Simulation summary

* molybdenite (molybdenum(IV) sulfide) (#194), silver substitutional on molybdenum (Ag(Mo)), dopant-favourable growth limit, (Δμ_Ag, Δμ_Mo) = (-0.12, -2.82) eV with respect to the elements: r²SCAN+rVV10 with HSE06 band edges (remark: the defect may not keep this charge in a larger cell; an unsure finite-size correction; not checked against measurements) formation energy with Fermi level at valence band top (charge -5) 11.42 eV
* amorphous InGaZnO4 cooled from the melt at 270 K/ps, Zn atom (bonded to 5 O at 1.94 to 2.19 Å), defect-free, melt-quenched sample 8: HSE06 on r²SCAN geometries (remark: such values missed their lab check; a learned potential made the glass) quadrupole coupling C_Q of ⁶⁷Zn -23.7 MHz
* aqueous cleavage of the Si-O bond of Si(OH)2-O in the ring Si(OH)2O(Si(OH)2O) (a cluster model of strained SiO2) by F⁻, extra explicit waters: 3, etchant: 1 M, mechanism: associative: DLPNO-CCSD(T)/CBS//B3LYP-D4 plus ωB97M-V/SMD solvation (remark: this method missed its lab check; the change with temperature is unreliable) log10 of the Eyring rate per bond in s⁻¹ (80 °C, 1 mol/L of etchant) 7.1
* dissociative electron ionisation of an isolated SiF3O molecule giving neutral SiOF2, F⁺ and 2 outgoing electrons: B2GP-PLYP-D3(BJ)//ωB97X-D3(BJ) (remark: not checked against measurements) thermochemical threshold energy at 0 K 21.50 eV
* aqueous [Fe(C3H2O4)(H2O)4]⁺ ion, octahedral, sextet, ligand bound by 2 carboxyl O; ligand, in any protonation state: malonate: B3LYP-D4/C-PCM with no outer waters O-H bond length of the most positive H 0.973 Å, zero-point energy 401.5 kJ/mol, coordination number of Fe 6
* hydrogenated amorphous silicon carbonitride (SiCN:H) with 39% H (modelled as Si36N22C28H54), reaction Si-H + H2 → Si-H + H2 of one molecule with one Si-H bond, at one 1.48 Å bond picked for a low transition state, with the attacked Si bonded to 1 H and 3 C, and the leaving H to 1 Si: r²SCAN on r²SCAN+rVV10 geometries (remark: not checked against measurements; the glass is a bond-switching model) energy of the molecule beside the bond before it reacts (relative to the free gas and the empty glass) 0.29 eV
* bare Ru(0001) surface, bis(ethylcyclopentadienyl)ruthenium adsorbed on a full inhibitor layer of chlorotrimethylsilane (bound by SiMe3Cl → SiC3H8Cl* + ½ H2; 1.9 per nm²), less one molecule per cell,, surface cell area 1.57 nm²: optB88-vdW//r²SCAN+rVV10 (remark: not checked against measurements; includes a rearrangement of the surface; the inhibitors move aside, over an unknown barrier; the reference layer relaxed to a lower form) molecular adsorption energy (negative if bound) -1.46 eV
* CH3C(C)O* dissociation into CH3CO* and C* on Co(0001): harmonic transition-state theory on optB88-vdW//rev-vdW-DF2 (remark: the same calculation in rev-vdW-DF2 missed its lab check on barriers) log10 of the forward rate constant in s⁻¹ (200 °C) 4.3, log10 of the forward rate constant in s⁻¹ (300 °C) 5.8, log10 of the forward rate constant in s⁻¹ (400 °C) 6.8, log10 of the backward rate constant in s⁻¹ (300 °C, per site at unit coverages) 8.8
* Al2O3/Al0.25Ga0.75N(0001) interface, O atom (bonded to 3 Al at 1.72 to 1.93 Å; 3.0 Å from the defect's centre; 5.4 Å into the amorphous Al2O3 from the interface at the Ga face (0001) of Al0.25Ga0.75N) at an O vacancy (charge +2; 4.8 Å into the amorphous Al2O3 from the interface at the Ga face (0001) of Al0.25Ga0.75N) in a stack: HSE06 ΔSCF (remark: atoms' shifts narrowly missed their lab check; one small model of the interface; the glass has partly ordered; includes a wider rearrangement of the stack) core-level O 1s binding-energy shift (relative to the mean line inside the amorphous Al2O3 without the defect) 1.74 eV
* the (130) twin boundary in monoclinic HfO2: PBEsol (remark: not checked against measurements; a lower structure may exist) work of separation 2.67 J/m²
* dissociation of adsorbed CpH into adsorbed Cp and H on the Si-terminated Mo3Si(110) surface: harmonic transition-state theory on optB88-vdW//rev-vdW-DF2 (remark: the same calculation in rev-vdW-DF2 missed its lab check on barriers) log10 of the forward rate constant in s⁻¹ (200 °C) 7.2, log10 of the forward rate constant in s⁻¹ (300 °C) 8.4, log10 of the forward rate constant in s⁻¹ (400 °C) 9.2, log10 of the backward rate constant in s⁻¹ (300 °C, per site at unit coverages) 9.8, log10 of the reaction probability per collision from the gas (300 °C) -0.1
* amorphous oxide with a metal composition of In:Ga:Zn = 1:3:6, Zn atom (neighbours O at 1.91, 1.93, 1.94 and 2.03 Å; H at 1.76 Å; nearest metal Zn at 2.98 Å; 1.76 Å from the defect) at interstitial H (charge 0; as H on metal; nearest metals Zn at 1.8 Å, Zn at 1.8 Å, Zn at 2.1 Å, Zn at 2.4 Å and Ga at 3.0 Å): HSE06 on r²SCAN geometries (remark: a learned potential made the glass; the structure isn't a minimum in HSE06; the isotropic part lacks core polarization; this form is never the stable one in HSE06) isotropic ⁶⁷Zn hyperfine coupling -49.1 MHz, principal ⁶⁷Zn hyperfine value (smallest in size) -29.5 MHz, principal ⁶⁷Zn hyperfine value (middle in size) -56.9 MHz, principal ⁶⁷Zn hyperfine value (largest in size) -61.0 MHz
* the gas-phase ion-pair formation e⁻ + AlMe2(OH) → AlMe(OH)⁺ + CH3⁻ + e⁻: r²SCAN-D4//ωB97X-D3(BJ) (remark: not checked against measurements) thermochemical threshold energy at 0 K 10.10 eV
* amorphous Zr2Al2O7, reaction Zr-O + H2O → Zr-OH + H-O of one molecule with one Zr-O bond, at one 2.28 Å bond picked as typical, with the attacked Zr bonded to 8 O, and the leaving O to 2 Al and 2 Zr at angles of 99°, 102° and 135° to the bond: PBE0-D3(BJ) on r²SCAN+rVV10 geometries (remark: barely checked against measurements; a learned potential made the glass; other bonds change too; probably about 0.2 eV too low, to judge by coupled cluster on molecules; the search is unsure in glasses with a metal; the highest of 2 saddles; the attacked bond doesn't fully break; a higher saddle may lie on the way) transition-state energy (relative to the free gas and the empty glass) 2.01 eV, activation barrier (from the molecule's lowest state beside the bond) 0.20 eV
* gaseous CoBr3, name: cobalt tribromide: PBE0-D3(BJ)//ωB97X-D3(BJ) (remark: the triplet is spin-contaminated, so the true gap may differ much) electronic energy of the triplet relative to the quintet 0.49 eV
* F–Au pair (neutral atoms, isolated), lowest electronic state found, head-on collision, vs. center-of-mass energy: scalar-relativistic CCSD(T) (remark: not checked against measurements) distance of closest approach (at 1000 eV) 0.511 Å, distance of closest approach (at 3000 eV) 0.3476 Å
* [Sr(C2H6O7P2)(H2O)5] dissolved in water, square antiprismatic, singlet, ligand bound by 1 alcohol OH and 2 phosphoryl O, protonated at coordinated alcohol O and phosphoryl O ×2; ligand, in any protonation state: 1-hydroxyethane-1,1-diphosphonate: ωB97M-V/SMD//B3LYP-D4 with 12 explicit outer waters total intrinsic atomic orbital charge on the outer waters 0.14 e
* amorphous oxide with a metal composition of In:Ga:Zn = 3:1:2, Ga atom (bonded to 4 O; 3.85 Å from the defect) at an O vacancy holding one H (charge +1; as H on metal; the missing O was bonded to 3 In; nearest metals In at 2.1 Å, In at 2.2 Å, In at 2.6 Å, Zn at 3.3 Å and Zn at 3.5 Å): r²SCAN (remark: not checked against measurements; a learned potential made the glass; without the cell's charged background, about 0.2 eV higher per unit of positive charge; with the core hole its sign may differ) initial-state Ga 1s binding-energy shift (relative to its element's mean in the defect-free film) 0.39 eV, initial-state Ga 1s binding-energy shift (relative to the same atom without the defect) -0.02 eV
* neutral loss of CO on electron ionization of gaseous Pt(C2H4)(CO)3 (products: Pt(C2H4)(CO)2⁺ + CO + 2 e⁻): ωB97M-V//ωB97X-D3(BJ) (remark: not checked against measurements) thermochemical threshold energy at 0 K 8.43 eV
* SiH2Cl2* → SiHCl2* + H* on the Si-terminated CoSi2(111) surface: rev-vdW-DF2 (remark: the saddle is mainly another motion than the bond's breaking) Si-H distance in the transition state (breaking bond) 1.52 Å, magnitude of the transition state's imaginary frequency (rigid slab) 45 cm-1, net Bader charge on the adsorbate in the transition state -0.02 e, zero-point correction to the forward barrier -0.04 eV
* Si(100)-(2×1):H with one H on each dimer atom, etch step H2O2(g) → H2O (near the surface, with no covalent bond to it) + O (on the site's own Si and its neighbour Ge), with the surface's Si-Ge (the named bond) parted (the first reaction of H2O2 near the Si-Ge dimer bond of (*Ge)2(*GeH)SiH; Ge in place of three of the site's Si neighbours), 1.18 nm² supercell: r²SCAN+rVV10 O-O distance at the transition state (a bond that the reaction breaks) 1.70 Å, lower bound on the transition state's imaginary frequency 375 cm-1
* C54 titanium digermanide, top surface (010), transport within that plane at right angles to [100], monocrystalline, completely diffuse boundary scattering, a shortest and c longest lattice parameter: r²SCAN + a Boltzmann size-effect model (remark: not checked against measurements; its bulk resistivity comes from a calculation that missed its lab check) thin-film resistivity at 295 K (5 nm thick) 22.0 μΩ cm, thin-film resistivity at 295 K (10 nm thick) 17.9 μΩ cm, thin-film resistivity at 295 K (20 nm thick) 15.7 μΩ cm
* amorphous Al2O3 with 7.2 OH per 100 Å² of surface, reaction O-H* + MoO2Cl2 → O-MoO2Cl* + HCl at a full inhibitor layer of pyridine (bound by pyridine → pyridine*; 0.9 per nm²), cell footprint 1.11 nm², gas pressure set to 10 Pa: transition-state theory on rev-vdW-DF2//r²SCAN+rVV10 (remark: not checked against measurements; one patch of a glass that a learned potential made; the slab has a lower form; with estimated vibrations) Arrhenius activation energy of the reaction from the adsorbed state (400 °C) 0.73 eV, log10 of the rate constant of the reaction from the adsorbed state in s⁻¹ (400 °C) 7.7, log10 of the reaction probability per collision (400 °C) -0.1
* wolfram (#229), hop of a single Ti impurity into an adjacent W vacancy, d = 2.74 Å, Δ(x, y, z) = (0.5, 0.5, 0.5) in fractional coordinates: LAK + a wind-force scattering model (remark: the same calculation in r2SCAN missed its lab check; the calculated sign isn't robust; its sign is often wrong in transition metals) electron-wind coefficient K, the wind's effective charge times the resistivity (negative if pushed along the electron flow) (current along the jump) 17 μΩ cm
* amorphous SiO2 with 4.1 OH per nm², reaction O-[C6H15Si]* + Hf(NMe2)4 → O-Hf(NMe2)3* + [C6H15Si]NMe2 (Hf(NMe2)4 = tetrakis(dimethylamido)hafnium) at a full inhibitor layer of butyl(dimethylamino)dimethylsilane (bound by SiMe2(nBu)(NMe2) + H* → SiC6H15* + C2H7N; 2.1 per nm²), 1.45 nm² cell: optB88-vdW//r²SCAN+rVV10 (remark: not checked against measurements; one patch of a glass that a learned potential made; the separated products may be too high; the slab has a lower form) reaction energy (from the separated reactants to the separated products) 0.45 eV
* cubic diamond (carbon), carbon–hydrogen defect pair (C(i)–H(i)), charge 0, spin 1/2, about Cs symmetry, nucleus: C with 3 C at 1.32 to 1.42 Å, part of the defect and with the most spin: HSE06 principal ¹³C hyperfine value (smallest in size) 7.26 MHz, principal ¹³C hyperfine value (middle in size) 9.09 MHz, principal ¹³C hyperfine value (largest in size) 247 MHz, core-polarization part of the isotropic ¹³C hyperfine coupling -94.6 MHz
* Ti adsorbed on free-standing single-layer h-BN: r²SCAN+rVV10 + spin-orbit coupling (remark: such values missed their lab check) transition level above valence band (+2/+1) -1.64 eV, transition level relative to the vacuum level (+2/+1) -7.68 eV, transition level above valence band (+1/0) 1.83 eV, transition level relative to the vacuum level (+1/0) -4.21 eV
* gaseous Ru(OMe)3, name: trimethoxoruthenium: ωB97M-V//ωB97X-D3(BJ) electronic energy of the quartet relative to the doublet 0.51 eV
* gas-phase dissociative ionization e⁻ + TaCl4(dmae) → TaCl4 + dmae⁺ (rearranged) + 2 e⁻, dmae: 2-dimethylaminoethoxo: r²SCAN-D4//ωB97X-D3(BJ) (remark: not checked against measurements) thermochemical threshold energy at 0 K 9.87 eV
* ordered Hf0.5Zr0.5O2 (#4), cerium substitutional on zirconium (Ce(Zr)), alloy with an ordered atomic arrangement: r²SCAN distance from the Ce atom to its nearest neighbour, O (charge -1) 2.21 Å, displacement of the Ce atom from the lattice site (charge -1) 0.11 Å
* clean Mo(100) surface after uptake of 2.5 S atoms/nm², reaction 1/2 S2(g) → S(surface), 0.79 nm² supercell: RPBE//r²SCAN+rVV10 (remark: r2SCAN+rVV10 missed its lab check; r2SCAN+rVV10's magnetism here may be an artefact) mean reaction energy (from zero up to this coverage) -3.82 eV, mean reaction energy (from 1.3 per nm² up to this coverage) -3.98 eV
* clean TiN(100) surface, MoOCl4 adsorbed on a full inhibitor layer of ethanol (bound by EtOH → C2H5O* + ½ H2; 6.7 per nm²), cell footprint 1.78 nm², gas pressure set to 10 Pa: transition-state theory on r²SCAN+rVV10 (remark: not checked against measurements; each molecule is taken to wait as the bound ion; the adsorbed precursor is ionized, so this holds only at about one per cell; with estimated vibrations) log10 of the equilibrium fractional coverage by the intact molecule, ignoring reactions (400 °C) -0.4